DFT results

RbAgC2 [P4_2/mmc]; PBEsol; Hill-averaged shear modulus GH 12.49 GPa; Young's modulus (Voigt–Reuss–Hill average) 32.43 GPa; C11 163.1 GPa; C12 4.56 GPa; C13 6.29 GPa
WTi2IrO8 [Cmm2], +1.5% strain applied along the [001] axis; PBEsol; density of states within about 0.4 eV of the Fermi energy 0.231 states/eV per atom; E_strained − E_unstrained 1.749 meV atom⁻¹; stress along the uniaxial loading direction (positive for tension) 3.570 GPa
YLiGa [C2/m]; PBEsol (remark: without LO-TO splitting); top zone-centre optical mode 394 1/cm
Mn3STe2 [P3m1]; PBEsol; magnetic moment per atom 2.42 Bohr magnetons per atom
Sr2Au10AlGa [P-4m2]; PBEsol; volumetric mass density 13.86 g/cc; average nearest-neighbor distance ⟨dNN⟩ 2.778 Å; lattice parameter along the a axis 7.128 Å; c 5.284 Å; average Sr-site bond length (12 nearest neighbors) 3.221 Å
Cd2CrAl3O8 [R-3m], strained +2.25% in shear between [11-20] and [0001]; MACE-MPA-0 (machine-learned potential); E_strained − E_unstrained 1.035 meV atom⁻¹; shear stress σs 1.330 GPa
Ga8P3Sb5 [P3m1]; PET-OMAD-S (machine-learned potential); C44 25.45 GPa; polycrystalline Poisson's ratio ν (Hill average) 0.278; HV (empirical estimate) 4.454 GPa; polycrystalline longitudinal sound velocity 4.297 km/s; vt (polycrystal) 2.382 km/s; Debye temperature derived from elastic moduli 269.7 K
CuFe2Si [Fm-3m]; PBEsol+DMFT; largest long-lived d-shell local moment in the paramagnetic state 0.814 μ_B; highest instantaneous on-site magnetic moment of the d electrons 1.865 μ_B; quasiparticle mass renormalisation 1.947
SrMg6Zn4 [P-6m2]; OFR2; cell volume per atom 20.6 Å³/atom
lithium tetrachlorogallate [I-4]; WC; cell volume per atom 29.0 Å³/atom
Mn4P3 [C2/m], at 12 GPa; HSE06; magnetic moment per atom 1.48 Bohr magnetons per atom
epsilon-elemental iron, strained +1.2% in shear between [11-20] and [1-100]; MN12-SX (remark: doubtful: the differences between the cells may be largely numerical noise or rounding); density of states within about 0.2 eV of the Fermi energy 0.724 states/eV per atom; Fermi velocity averaged over the Fermi surface 6.260 10⁵ m/s